First-principles data

## MgCl$_{2}$ surface with (10$\bar{1}$4) orientation, reaction MgH2* → Mg vacancy + MgH2(g) at a top Mg atom (originally bonded to 5 Cl), A = 1.56 nm² per surface cell
RPBE//r²SCAN+rVV10 results
remark: not checked against measurements
energy cost of releasing the etch product from the surface into the gas phase: 2.00 eV

## OH-covered a-InGaZnO$_{4}$ with 6.9 OH nm⁻², reaction O-GaEt2* + H2O → O-GaEt(OH)* + C2H6 (co-reactant's ligand exchange; following O-H* + GaEt3 → O-GaEt2* + C2H6; the grafted Ga is bonded to two O of the surface), lateral cell area of 1.16 nm²
HSE06-D3(BJ)//r²SCAN+rVV10 results
remark: r2SCAN+rVV10 missed its lab check on barriers; a lower path may exist; one patch of a glass that a learned potential made; other bonds change too
activation energy with respect to the adsorbed reactant: 1.35 eV

## wurtzite AlN [P63mc], O on N's site next to a vacancy of N, charge 0, atom: N with 4 Al at 1.88 to 1.93 Å, 3.0 Å from the defect
r2SCAN results
net Bader charge on N in the ground state: -2.40 e
Δq$_{Bader}$(N) relative to the pristine bulk: 0.00 e

## amorphous indium gallium zinc oxide with an atomic ratio of In:Ga:Zn = 1:4:1, In atom (neighbours O at 2.10, 2.13, 2.13, 2.16 and 2.27 Å; nearest metal Ga at 3.26 Å; 5.17 Å from the defect) at an O vacancy (charge +1; the missing O was bonded to 1 Ga and 2 Zn; nearest metals Zn at 1.6 Å, Ga at 2.0 Å, Zn at 2.2 Å, Ga at 3.2 Å and In at 3.6 Å)
LAK on r²SCAN geometries results
remark: not checked against measurements; a learned potential made the glass; the isotropic part lacks core polarization; this form is never the stable one in HSE06
A$_{iso}$(¹¹⁵In): 67.5 MHz
principal value of A(¹¹⁵In) with the smallest magnitude: 64.4 MHz
¹¹⁵In hyperfine coupling tensor principal component (intermediate in magnitude): 64.8 MHz
¹¹⁵In HFCC (largest-magnitude principal component): 73.3 MHz

## gaseous Mo(iPrCp)2H2⁻, anion of: dihydridobis(isopropylcyclopentadienyl)molybdenum
ωB97M-V//ωB97X-D3(BJ) results
remark: the ion is at best metastable
ground state multiplicity M: 2

## a-Si$_{3}$N$_{4}$ surface bearing 4.3 NH$_{2}$ groups and 4.3 NH groups per nm², reaction N-H* + Si2Cl6 → N-SiCl3* + SiHCl3, slab cell with a surface area of 1.16 nm²
rev-vdW-DF2//r²SCAN+rVV10 results
remark: r2SCAN+rVV10 missed its lab check on barriers; a higher saddle may lie on the way; its edge-sharing tetrahedra may be unusually reactive; one patch of a glass that a learned potential made; the slab has a lower form
apparent barrier (transition state vs. separated reactants): -0.43 eV

## unsupported (001) nanosheet comprising 6 cationic layers of orthorhombic Pca21-HfO$_{2}$, polarization axis c, -3% applied biaxial strain, 1 OH⁻ bound to the positively poled surface and as many H⁺ to the negatively poled one per 25 Å² cell
HSE06 on r²SCAN+rVV10 geometries results
remark: not checked against measurements; sensitive to the arrangement of H; the k-mesh can miss a band edge
ionization energy I at the face with positive polarization charge: 6.92 eV
ionisation energy I of the surface with negative bound charge: 7.45 eV
electron affinity E$_{vac}$ − E$_{C}$ on the side with positive bound polarization charge: 2.34 eV
electron affinity (negative polarization face): 2.87 eV
computed energy gap (counting any surface states): 4.59 eV

## the aqueous cleavage of the Ga-As bond of Ga(OH)2(H2O)-AsH2 (a cluster model of GaAs) by HCl, 3 further explicit waters, etchant at 1 mol/L, its parts already together, direct path with no adduct
LC-ωPBE-D3(BJ)/SMD//B3LYP-D4 results
remark: this method missed its lab check; the change with temperature is unreliable; a lower path may exist; the metal has fewer neighbors than in many solids, so may react far more easily than its film; the metal may hold too few waters; ωB97M-V's barriers on metals are below measured ones
log10(k$_{Eyring}$/s⁻¹) per bond at 80 °C with 1 mol/L pre-associated etchant: 1.0

## gaseous In2(C2H6NO)2(Me)4 in the saturated vapor over solid In2(C2H6NO)2(Me)4 (C2H6NO has SMILES CN(C)[O-]), molecular crystal, space group P21/c, Z = 2 in the primitive cell, hypothetical structure based on the Ga analogue
PBE0-D4//rev-vdW-DF2 results
remark: the same calculation in rev-vdW-DF2 missed its lab check on differences between like compounds; melting and decomposition are ignored; this method overstates metal-organics' vapor pressures, on average over tenfold; the real compound may be bridged, and far less volatile
amount fraction at the temperature at which the equilibrium vapour pressure is 1 Torr: 1

## wurtzite Al0.75Sc0.25N with O on 6.25% of the anion sites and compensating vacancies on 2.08% of the cation sites, (0001) film at -3% biaxial strain, one quasi-random Al35Sc12N45O3 cell, single domain
r2SCAN results
remark: not checked against measurements
piezoelectric stress constant e33: 1.28 C/m2
piezoelectric stress constant e31: -0.77 C/m2
piezoelectric stress constant e15: -0.47 C/m2
effective thin-film piezoelectric coefficient e$_{31}$,f: -1.26 C/m2

## cubic strontium titanate [Pm$\bar{3}$m], $\mathrm{N_{O}}$ center
r2SCAN results
Bader charge of the N atom in charge state +3: -0.21 e
Bader charge of the N atom in charge state +2: -0.56 e
Bader charge of the N atom in charge state -1: -1.56 e

## gas-phase electron-impact dissociative ionization HfOBr$_{2}$ + e⁻ → Br⁺ + HfOBr + 2e⁻
B2GP-PLYP-D3(BJ)//ωB97X-D3(BJ) results
remark: not checked against measurements
thermochemical threshold E$_{th}$(0 K): 16.01 eV